Simulation summary

* rhombohedral CaCeRu2O6 (R32), 2 GPa: SCAN theoretical band gap 0.00 eV